Calculated properties

* Y3Pt2Si3(110) (Cmcm, no. 63), 7.8-Å-thick slab: r²SCAN average nearest-neighbor distance 2.579 Å, slab thickness between the outermost nuclei 6.824 Å, separation of the closest pair of atoms 2.397 Å
* Ba4Mg3Ag (P4/mmm), (110) surface, 14.8 Å film: r²SCAN average nearest-neighbor distance 3.584 Å, slab thickness between the outermost nuclei 12.51 Å, separation of the closest pair of atoms 3.356 Å
* YPtPdIn (F-43m), (110) surface, 4.7 Å film: r²SCAN average nearest-neighbor distance 2.749 Å, slab thickness between the outermost nuclei 2.594 Å, separation of the closest pair of atoms 2.732 Å
* sodium chromate (Na2CrO4) (I-42m, no. 121), (100) surface plane, 13.8-Å-thick slab: HSE06 average nearest-neighbor distance 1.806 Å, slab thickness between the outermost nuclei 12.71 Å, separation of the closest pair of atoms 1.616 Å
* Ag7Cu2(100) (P-1, no. 2), 9.3-Å-thick slab: r²SCAN average nearest-neighbor distance 2.665 Å, slab thickness between the outermost nuclei 8.632 Å, separation of the closest pair of atoms 2.595 Å
* MgCN2, (11-20) film, about 8 Å thick, with Cd for the outermost Mg: PBEsol average nearest-neighbor distance 1.454 Å, thickness between the outermost atoms 6.725 Å, distance from a substituent to the closest unsubstituted atom of the slab 2.112 Å
* CoSn4(101) (P4/nbm, no. 125), 8.3-Å-thick slab: r²SCAN average nearest-neighbor distance 2.565 Å, slab thickness between the outermost nuclei 6.842 Å, separation of the closest pair of atoms 2.508 Å
* V3CoNi2Si3(11-20) (P3m1, no. 156), 7.4-Å-thick slab: r²SCAN average nearest-neighbor distance 2.252 Å, slab thickness between the outermost nuclei 6.383 Å, separation of the closest pair of atoms 2.106 Å
* Ba2Pt6GeAs(11-20) (R-3m, no. 166), 13.4-Å-thick slab: r²SCAN average nearest-neighbor distance 2.602 Å, slab thickness between the outermost nuclei 12.41 Å, separation of the closest pair of atoms 2.428 Å
* LaAuO3(100) (P21/m, no. 11), 15.3-Å-thick slab: HSE06 average nearest-neighbor distance 2.061 Å, slab thickness between the outermost nuclei 13.79 Å, separation of the closest pair of atoms 1.966 Å
* Ba3IrO6 (C2/m), (010) surface, 6.0 Å film: r²SCAN (remark: not the ground state) average nearest-neighbor distance 2.116 Å, slab thickness between the outermost nuclei 4.738 Å, separation of the closest pair of atoms 1.859 Å
* BeZnTe2(010) (Pna21, no. 33), 12.4-Å-thick slab: HSE06 average nearest-neighbor distance 2.458 Å, slab thickness between the outermost nuclei 10.93 Å, separation of the closest pair of atoms 2.347 Å
* Ru2CoNi2Al3 (R3m), (11-20) surface, 10.2 Å film: r²SCAN average nearest-neighbor distance 2.476 Å, slab thickness between the outermost nuclei 8.418 Å, separation of the closest pair of atoms 2.415 Å
* Ag2CuSbSe4(100) (I-42m, no. 121), 11.5-Å-thick slab: r²SCAN average nearest-neighbor distance 2.490 Å, slab thickness between the outermost nuclei 11.38 Å, separation of the closest pair of atoms 2.404 Å
* LiBaAlF6(11-20) (P312, no. 149), 7.7-Å-thick slab: r²SCAN average nearest-neighbor distance 1.851 Å, slab thickness between the outermost nuclei 7.000 Å, separation of the closest pair of atoms 1.725 Å
* CuPbF6 (R-3), (11-20) surface, 10.8 Å film: r²SCAN average nearest-neighbor distance 1.943 Å, slab thickness between the outermost nuclei 11.29 Å, separation of the closest pair of atoms 1.759 Å
* TiTa2Ge3Si3(001) (C2, no. 5), 6.7-Å-thick slab: r²SCAN average nearest-neighbor distance 2.581 Å, slab thickness between the outermost nuclei 4.803 Å, separation of the closest pair of atoms 2.515 Å
* K2AgNiBr6(10-10) (R-3, no. 148), 4.2-Å-thick slab: PBEsol average nearest-neighbor distance 2.563 Å, slab thickness between the outermost nuclei 3.509 Å, separation of the closest pair of atoms 2.297 Å
* CsCl-type CaPd(110) (Pm-3m, no. 221), 12.3-Å-thick slab: r²SCAN average nearest-neighbor distance 2.951 Å, slab thickness between the outermost nuclei 10.12 Å, separation of the closest pair of atoms 2.865 Å
* CsC8 (P6/mmm), (10-10) surface, 17.2 Å film: PBEsol average nearest-neighbor distance 1.619 Å, slab thickness between the outermost nuclei 18.00 Å, separation of the closest pair of atoms 1.427 Å
* PtSbSe (P3m1), (11-20) surface, 7.8 Å film: r²SCAN average nearest-neighbor distance 2.526 Å, slab thickness between the outermost nuclei 6.819 Å, separation of the closest pair of atoms 2.438 Å
* La5Ag3(110) (P4/mmm, no. 123), 10.6-Å-thick slab: r²SCAN average nearest-neighbor distance 3.172 Å, slab thickness between the outermost nuclei 8.325 Å, separation of the closest pair of atoms 3.085 Å
* PtNi2Cu3(11-20) (P3m1, no. 156), 6.5-Å-thick slab: PBEsol average nearest-neighbor distance 2.414 Å, slab thickness between the outermost nuclei 5.374 Å, separation of the closest pair of atoms 2.304 Å
* La3Pt3Ni(100) (Imm2, no. 44), 10.1-Å-thick slab: r²SCAN average nearest-neighbor distance 2.724 Å, slab thickness between the outermost nuclei 8.353 Å, separation of the closest pair of atoms 2.372 Å
* LaSeO3F(010) (P21/m, no. 11), 11.1-Å-thick slab: HSE06 average nearest-neighbor distance 1.907 Å, slab thickness between the outermost nuclei 9.810 Å, separation of the closest pair of atoms 1.657 Å
* MnCoPt2Ni2(001) (P2/m, no. 10), 12.7-Å-thick slab: r²SCAN average nearest-neighbor distance 2.565 Å, slab thickness between the outermost nuclei 10.63 Å, separation of the closest pair of atoms 2.545 Å
* Sr3Zn2Sn2 (Immm), (100) surface, 11.4 Å film: r²SCAN average nearest-neighbor distance 2.924 Å, slab thickness between the outermost nuclei 9.506 Å, separation of the closest pair of atoms 2.399 Å
* strontium titanate (SrTiO3) (P21/m, no. 11), (100) surface plane, 21.5-Å-thick slab: r²SCAN average nearest-neighbor distance 1.957 Å, slab thickness between the outermost nuclei 20.06 Å, separation of the closest pair of atoms 1.723 Å
* hcp nickel(11-20), 7.3-Å-thick slab: PBEsol average nearest-neighbor distance 2.357 Å, slab thickness between the outermost nuclei 5.913 Å, separation of the closest pair of atoms 2.343 Å
* Pb2OF2(100) (P42/nmc, no. 137), 16.3-Å-thick slab: HSE06 average nearest-neighbor distance 2.318 Å, slab thickness between the outermost nuclei 16.50 Å, separation of the closest pair of atoms 2.219 Å
* MgSc2B6 (P6/mmm), (10-10) surface, 18.6 Å film: r²SCAN average nearest-neighbor distance 1.993 Å, slab thickness between the outermost nuclei 17.36 Å, separation of the closest pair of atoms 1.598 Å
* Ba2ThCu2S5 (C2/m), (010) surface, 8.1 Å film: HSE06 average nearest-neighbor distance 2.497 Å, slab thickness between the outermost nuclei 7.039 Å, separation of the closest pair of atoms 2.225 Å